[SevenNet-l3i5 (machine-learned potential)] Ga2Sr3O6 (I4/mmm) (remark: without LO-TO splitting): highest phonon wavenumber at q = 0 (without LO–TO splitting) = 619 1/cm
[MS1] Ba2NH (11-20) surface (P-3m1), 7.7 Å film: E_vac − E_VBM = 1.51 eV
[HISS] NaO2Cl (0 1 0) surface (C2/c), 12.9 Å film: E_vac − E_CBM = 0.77 eV
[PET-OMat-S (machine-learned potential)] CuIn3As2Se2 (P-4m2), neutral Cu-on-As antisite, 32-atom cell, from the pure elements: defect formation energy = 2.18 eV
[r²SCAN+rVV10] LiNi2IO6 (R3), neutral Ni-on-I antisite, 40-atom cell: cell spin magnetic moment = 3 μ_B, largest local magnetic moment (spin contribution) = 1.649 μ_B
[optB88-vdW] Sn2Ga3PtY3 (10-10) surface (P-62m), 12.5 Å film (remark: doubtful: it includes the strain energy of another functional's geometry): γ_surf = 0.76 J m⁻²
[HSE06] Hf3Se (1 0 0) surface (I-4), 10.8 Å film (remark: doubtful: it includes the strain energy of another functional's geometry): γ_surf = 1.90 J m⁻²
[HSE06] CoC4N2H4Cl2 (Cmmm), isolated sheet, 2 layers: magnetic moment per atom = 0.23 μB/atom
[B3LYP] La4Sr3O9 (R3), neutral Sr-on-La antisite defect (Sr_{La}) (site 2 of 4), 32-atom cell: cell spin magnetic moment = 1 μ_B, largest local magnetic moment (spin contribution) = 0.169 μ_B
[r2SCAN] CdMgRb2F6 (P4/mmm), Zn-on-Cd substitution (Zn_{Cd}), 1 in 4: unit cell dimension a = 5.919 Å, unit-cell parameter c = 4.226 Å, ⟨dNN⟩ (dopant site, 6-fold coordination) = 2.064 Å, volume change per atom = -2.696 %
[r2SCAN] AuCu2Sn3 (P-3m1), (10-10) surface, 10.9 Å film: mean distance to the closest neighbouring atom = 2.613 Å, height difference between the highest and lowest nuclei in the film = 9.469 Å, closest atom–atom distance = 2.471 Å
[r2SCAN] GdTe2 (1 0 0) surface (P4/nmm), 4.4 Å film (remark: doubtful): density of electronic states g(E) within roughly 0.2 eV on either side of the Fermi level = 0.371 states/eV per atom, electron spin polarization in an energy window around EF = -15.02 %